DFT (r2SCAN) gives B2 LaZn an electronic DOS in a window of about ±0.2 eV centered on the Fermi energy of 1.016 states/eV per atom and a mean magnitude of the group velocity on the Fermi surface of 4.029 10⁵ m/s.

DFT (r2SCAN) gives tetragonal Pt2MgGa (space group P4/mmm) an electronic DOS in a window of about ±0.2 eV centered on the Fermi energy of 0.266 states/eV per atom, a VRH shear modulus G of 58.45 GPa, a Young's modulus E in the Hill approximation of 156.3 GPa, a C11 of 236.8 GPa, a C12 of 95.41 GPa and a C13 of 141.6 GPa.

r²SCAN+rVV10 gives orthorhombic NbSi (space group Pnma) an electronic DOS in a window of about ±0.2 eV centered on the Fermi energy of 0.509 states/eV per atom.

DFT (r2SCAN) gives ZrAl2 (space group P6/mmm) (-3% uniaxial strain along [1-100]) an electronic DOS in a window of about ±0.2 eV centered on the Fermi energy of 0.344 states/eV per atom, a mean magnitude of the group velocity on the Fermi surface of 6.944 10⁵ m/s and a uniaxial stress (tension positive) of -6.390 GPa.

DFT (r2SCAN) predicts that Y2Ag (space group I4/mcm) has an electronic DOS in a window of about ±0.2 eV centered on the Fermi energy of 1.728 states/eV per atom, a ħω_p (directional average) of 2.683 eV, an intraband plasma frequency ωp (E ∥ ab) of 2.459 eV, an intraband plasma frequency ωp (E ∥ c) of 3.082 eV, an orientation-averaged ρλ product of 13.49 10⁻¹⁶ Ω m² and a resistivity–mean free path product in the basal plane of 15.79 10⁻¹⁶ Ω m².

optB86b-vdW predicts that BaY2Se3 (space group P-3m1) has an electronic DOS in a window of about ±0.2 eV centered on the Fermi energy of 0.428 states/eV per atom.

WC gives orthorhombic AlRuGa (space group Cmcm) (remark: doubtful: the average over energy may be far from the value at the Fermi level itself, and can even change the other way) an electronic DOS in a window of about ±0.2 eV centered on the Fermi energy of 0.227 states/eV per atom.

DFT (PBEsol) predicts that tetragonal BaCaMg (space group I4mm) ((110) plane strained biaxially by +2%) has an electronic DOS in a window of about ±0.2 eV centered on the Fermi energy of 1.086 states/eV per atom, a mean magnitude of the group velocity on the Fermi surface of 3.189 10⁵ m/s, an E_strain of 4.023 meV/atom and a mean in-plane stress (negative in compression) of 0.744 GPa.

SOGGA predicts that La2Au (space group P-3m1) (on the lattice of La2Ir) has an electronic DOS in a window of about ±0.2 eV centered on the Fermi energy of 1.571 states/eV per atom, a ħω_p (directional average) of 3.201 eV, an intraband plasma frequency ωp (E ∥ c) of 3.180 eV, a resistivity–mean free path product in the basal plane of 15.05 10⁻¹⁶ Ω m² and a ρλ figure of merit for c-axis transport of 14.80 10⁻¹⁶ Ω m².

optPBE-vdW gives PdAl2 (space group I4/mmm) an electronic DOS in a window of about ±0.2 eV centered on the Fermi energy of 0.225 states/eV per atom, a mean magnitude of the group velocity on the Fermi surface of 10.35 10⁵ m/s and an energy relative to the Fm-3m phase of 62.18 meV/atom.

GFN1-xTB (tight binding) predicts that rhombohedral Si5CGe4 (space group R3m) (under uniaxial strain of -1% in the [0001] direction) has an electronic DOS in a window of about ±0.2 eV centered on the Fermi energy of 0.056 states/eV per atom, an E_strain of 0.918 meV/atom and a uniaxial stress (tension positive) of -1.502 GPa.

LDA (VWN) predicts that tetragonal vanadium diantimonide (space group I4/mcm) has an electronic DOS in a window of about ±0.2 eV centered on the Fermi energy of 0.901 states/eV per atom.

TM predicts that HfW2ZrSi4 (space group Pm) has an electronic DOS in a window of about ±0.2 eV centered on the Fermi energy of 0.259 states/eV per atom.

SCAN+rVV10 predicts that tetragonal Ti3TaIn2 (space group P4/mmm) (P = 7.5 GPa) has an electronic DOS in a window of about ±0.2 eV centered on the Fermi energy of 0.594 states/eV per atom.

DFT (PBEsol) predicts that Nb5TaIr2 (space group P-4m2) has an electronic DOS in a window of about ±0.2 eV centered on the Fermi energy of 0.648 states/eV per atom, a VRH shear modulus G of 112.4 GPa, a Young's modulus E in the Hill approximation of 292.1 GPa, a C11 of 462.4 GPa, a C12 of 134.8 GPa and a C13 of 131.1 GPa.

DFT (r2SCAN) gives YTaGe (space group P4/nmm) (on the lattice of YZrGe) an electronic DOS in a window of about ±0.2 eV centered on the Fermi energy of 0.935 states/eV per atom, a ħω_p (directional average) of 2.912 eV, an intraband plasma frequency ωp (E ∥ ab) of 3.272 eV, an intraband plasma frequency ωp (E ∥ c) of 2.007 eV, an orientation-averaged ρλ product of 17.94 10⁻¹⁶ Ω m² and a resistivity–mean free path product in the basal plane of 14.35 10⁻¹⁶ Ω m².